Calculated properties

the nitrogen-vacancy–fluorine complex near the interface of Si3N4-capped polar Al0.25Ga0.75N (in the Al0.25Ga0.75N layer, 1.4 Å from its metal-polar (0001) boundary with Si3N4 (interface 1)) was studied in DFT-r2SCAN (remark: one site in one model; not checked against measurements), where its F binding energy at fixed charge state q = +2 (free-atom reference, positive = bound) equals 6.42 eV, its F binding energy at fixed charge state q = +1 (free-atom reference, positive = bound) equals 3.92 eV, its F binding energy at fixed charge state q = 0 (free-atom reference, positive = bound) equals 4.62 eV, its energy released on binding a free F atom when EF lies at the top of the Al0.25Ga0.75N valence band equals 6.29 eV, its energy cost of removing the bound F as a free atom with EF at mid-gap of Al0.25Ga0.75N equals 5.01 eV and its fluorine binding energy referenced to the isolated atom in the n-type limit (Fermi energy at the CBM of Al0.25Ga0.75N, positive if favorable) equals 4.62 eV. Within ωB97M-V/C-PCM//B3LYP-D4, Ta-O bond breaking by F⁻(aq) in Ta2O5 modeled as a TaO(OH)2-OTaO(OH)2 cluster (plus 4 explicit H2O, etchant conc. 1 M, route beginning with attachment of the incoming group to the metal) (remark: this method missed its lab check; the change with temperature is unreliable; the metal has fewer neighbors than in many solids, so may react far more easily than its film; the metal may hold too few waters; ωB97M-V's barriers on metals are below measured ones; forms with a further bridge, which can be much lower, were left out) is found to have a log₁₀(k_TST/s⁻¹) per bond (80 °C, [etchant] = 1 M) of 2.2. Within RPBE, a single adsorbed copper atom on (111)-oriented nickel strained 1.5% in biaxial tension (remark: the same calculation in r2SCAN+rVV10 missed its lab check on metal adatoms) is found to have an adatom adsorption energy E_ads (gas-phase atom as zero, negative if bound) of -2.537 eV. Within LDA on PBEsol geometries, random substitution of copper by arsenic in Cu in Fm-3m (12.0 for every 100 atomic sites of the perfect crystal) is found to have a density of states at the Fermi level of 0.30 states/(eV atom). Co on Ga's site in beta-Ga2O3 in C2/m (on the Ga site with 6 O neighbours at a mean 2.00 Å, net spin 2 μB at charge 0 and 3 μB at charge -1, in a metastable form at charge 0) was studied in r2SCAN + one-dimensional multiphonon theory with HSE06 coupling (remark: a lower electronic state was found; the host also self-traps holes; from an extrapolated curve; other routes probably dominate; such values missed their lab check badly, and real capture can be far faster), where its direct nonradiative multiphonon hole capture cross section at T = 300 K, initial charge state -1 equals 3.6e-16 cm². The etch step H(g) → H (on the site's neighbour Si), with the surface's Ge-Si parted (the first reaction of H• near the Ge-Si back bond of (*Si)2(*SiCl)GeCl) on Si0.5Ge0.5(100)-(2×1), with one Cl on each dimer atom (near the site: one Si that starts bonded to Si at 2.34, Ge at 2.39, Ge at 2.40 and Ge at 2.40 Å, 1.22 nm² cell) was studied in r2SCAN+rVV10 (remark: its k-points omit Γ, so the gap may be too wide; one random arrangement of the alloy), where its highest occupied level of the slab relative to the vacuum level before reaction equals -6.30 eV and its E_LUMO − E_vac of the slab before reaction equals -4.82 eV. An O atom (bonded to 3 In; 3.26 Å from the defect) at interstitial H (charge -1; as a hydroxyl; nearest metals Zn at 2.5 Å, In at 2.6 Å, In at 2.8 Å, In at 2.9 Å and In at 3.3 Å) in amorphous In-Ga-Zn oxide (In:Ga:Zn = 10:1:1) was studied in HSE06 on r2SCAN geometries (remark: such values missed their lab check; a learned potential made the glass; it may ionize in a larger cell; metals trap two of the electrons, and in HSE06 such forms are almost never as stable as charge +1), where its C_Q (e²qQ/h) of ¹⁷O equals 4.70 MHz. The manganese–magnesium complex (MnGa–MgGa) in GaN (charge 0, spin 3/2, about Cs symmetry, nucleus: Mn with 4 N at 1.81 to 1.94 Å, part of the defect and with the most spin) was studied in DFT-HSE06, where its Voronoi spin population of the atom equals 3.081 electrons, its Ns↑ − Ns↓ in the atom's PAW sphere equals 0.021 electrons, its atomic p spin population ρp (PAW sphere) equals 0.023 electrons and its d-projected spin magnetization within the atom's PAW sphere equals 2.984 electrons. Within PBEsol at r2SCAN's lattice, the hydrogen–tantalum complex (H_i–Ta_Hf) in HfO2 in Pca2_1 (charge 0, C1 symmetry, local vibrational mode: the highest of 3, mainly a stretch of Ta-H) is found to have a harmonic wavenumber of 1726 cm⁻¹. Within r2SCAN+rVV10, hexafluorobutadiene adsorbed on bare bixbyite Y2O3(111) (non-dissociative adsorption, θ = 0.52 nm⁻²) (remark: not checked against measurements; at best metastable, as a reacted form is lower in r2SCAN+rVV10) is found to have an adsorption energy, defined as E(adsorbate/surface) − E(surface) − E(free adsorbate) of -2.97 eV. The V_Si–He complex in IrSi in Pnma was studied in r2SCAN+rVV10 on rescaled r2SCAN geometries (remark: not checked against measurements), where its common logarithm of the vacancy content per matrix atom that puts half of the He in He–vacancy complexes at 100 °C equals -27.7, its common logarithm of the vacancy content per matrix atom that puts half of the He in He–vacancy complexes at 400 °C equals -15.8 and its common logarithm of the vacancy content per matrix atom that puts half of the He in He–vacancy complexes at 800 °C equals -10.4. Within PBEsol on HSE06 geometries, the fluorine–chlorine complex (FO–ClO) in α-Al2O3 (charge -1, spin 1/2, about C1 symmetry, nucleus: O with 4 Al at 1.83 to 2.14 Å, 3.34 Å from the atom with the most spin) (remark: this charge is never the stable one) is found to have an isotropic part of the ¹⁷O hyperfine tensor of -38.3 MHz, an electron–nuclear dipolar coupling constant T for ¹⁷O (A∥ = A_iso + 2T) of -3.74 MHz, a CQ(¹⁷O) of 2.79 MHz and a Voronoi spin population of the atom of 0.033 electrons. Within ωB97M-V//r2SCAN+rVV10, CO/fluorinated rutile-GeO2(110) (F_t 5.6 nm⁻², F_br 5.6 nm⁻²) (non-dissociative adsorption, θ = 0.93 nm⁻²) (remark: not checked against measurements; depends on the slab's thickness) is found to have an adsorption energy, defined as E(adsorbate/surface) − E(surface) − E(free adsorbate) of -0.17 eV. Cr on Si's site in MoSi2 in I4/mmm (rich limits set by the pure elements or spontaneous vacancies, ignoring other compounds) was studied in DFT-r2SCAN (remark: not checked against measurements; may not be converged with the cell's size), where its defect formation energy of dissolved Cr, Mo-rich chemical potentials, bulk Cr reference equals 1.56 eV and its defect formation energy of dissolved Cr, Si-rich chemical potentials, bulk Cr reference equals 2.27 eV. Substitutional barium on the zinc site (BaZn) in ordered Mg0.125Zn0.875Se in F-43m (ordered alloy, 4b site with 4 Se nearest neighbors at an average distance of 2.47 Å, chemical potentials set to those of the pure elements) was studied in r2SCAN with HSE06 band edges (remark: not converged with the cell's size; not checked against measurements), where its energy of defect formation with the Fermi level at the gap centre equals -0.95 eV and its preferred defect charge q with the electron chemical potential at mid-gap equals 0.00 e. The band of the Si-O stretch of OH bonded to Si (the higher in wavenumber of 2 such; one mode per cell) at the reacting site after the step Mg-O-H* + Hf(NMe2)4 → Mg-O-Hf(NMe2)3* + HNMe2 (earlier: MgCp2 binds at O-H and loses Cp as CpH, then H2O replaces the grafted group's Cp with OH, releasing CpH) on α-cristobalite SiO2(101) with 4.9 single silanols per nm² (1.6 nm² cell) was studied in DFT-PBEsol (remark: the product may have lower forms), where its mean internuclear distance r of the bonds taking part in the stretch equals 1.613 Å. Within HSE06-D3(BJ)//r2SCAN+rVV10 with a CCSD(T) cluster correction, the reaction N-H* + SiMe2Cl2 → N-SiMe2Cl* + HCl (first ligand exchange) on β-Si3N4(0001) with 6.0 NH2 and 6.0 NH per nm² (1.50 nm² cell) (remark: r2SCAN+rVV10 missed its lab check on barriers; other bonds change too) is found to have a reverse barrier from the adsorbed products of 1.27 eV and an overall energy barrier including desorption (largest rise from any state to a subsequent one) of 0.93 eV. A surface W atom (bonded to H and 10 W, and to C and Ga of the adsorbate; 0.1 Å above the adsorbate-free surface's top heavy atom; one of 2 alike) beside intact adsorbed GaMe3 on bare W(110) surface (adsorbate coverage of 0.88 per nm²) was studied in r2SCAN+rVV10 (remark: at best metastable, as a reacted form is lower), where its W–H bond length equals 2.23 Å, its length of the shortest tungsten–tungsten bond equals 2.74 Å, its longest W-W bond distance equals 3.27 Å, its W(surface)-C(adsorbate) bond distance equals 2.53 Å and its W(surface)-Ga(adsorbate) bond distance equals 2.72 Å. Within r2SCAN ΔSCF on HSE06 geometries, a Zr atom (bonded to 6 O at 2.05 to 2.26 Å and 1 Si at 2.83 Å; 4.0 Å from the defect's centre; 1.4 Å into the orthorhombic Hf0.5Zr0.5O2 from the interface) at an O vacancy with added H (charge -1; 0.3 Å into the amorphous SiO2 from the interface) in a stack of o-Hf0.5Zr0.5O2(100) on a-SiO2 (remark: atoms' shifts narrowly missed their lab check; one small model of the interface; the alloy is an ordered stand-in; atoms move off their sites) is found to have a Zr 3d core-level shift relative to the same atom in the defect-free structure of -0.72 eV. Within DFT-HSE06, substitutional tantalum on the gallium site (TaGa) in ordered Ga0.875Al0.125As in F-43m (chemically ordered alloy, 4a site, 4 As neighbors, mean bond length 2.46 Å) (remark: spin-orbit coupling matters here, and is left out; less sure for a partly filled d or f shell) is found to have a transition level ε(0/+) measured from the VBM of 0.62 eV and a transition level ε(0/+) measured down from the CBM of 0.86 eV. Within rev-vdW-DF2, a 3-atom Fe cluster on Si(111), with one CH3 on each top Si atom (unreacted with the surface) (remark: the same calculation in r2SCAN+rVV10 missed its lab check; an atom lies within the surface; may include a change of the surface itself; the lowest form lies wholly beneath the top layer; the two forms lie at unlike depths, so it's no preference of shape; its magnetic state differs between methods; the flat form isn't level) is found to have a ΔE(upright or heaped − flat-lying) of 1.47 eV. Si3Ge:Te (P-4m2, [Te] = 3.8×10²⁰ cm⁻³, 1.04% of Si sites) (ordered alloy host, neutral dopants in a periodic supercell, site with 2 Si and 2 Ge neighbors, lattice fixed at undoped r2SCAN values, C2v site, without spin-orbit coupling) was studied in TASK on r2SCAN geometries (remark: the same calculation in HSE06 missed its lab check; another form is close in energy, and other methods may prefer it), where its calculated dopant-induced band-gap change ΔEg between host-derived band edges equals -0.032 eV. the second intermediate in the aqueous cleavage of the Si-Si bond of SiH2(NH2)-SiH3 (a cluster model of silicon-rich nitride) by HF2⁻ (3 further explicit waters, etchant at 1 mol/L, associative path; at this point: adduct) was studied in ωB97M-V/SMD//B3LYP-D4, where its Wiberg bond index of the Si–Si bond to the leaving group equals 0.85, its q_IAO(central Si) equals 1.02 e and its IAO-derived partial atomic charge on the Si being displaced equals 0.20 e. Within RPBE, a single Co adatom on Ru(0001) with Zr in a quarter of its top layer (remark: not checked against measurements; the added element's arrangement is assumed) is found to have an Ea for hopping along the fast-diffusion direction of 0.960 eV.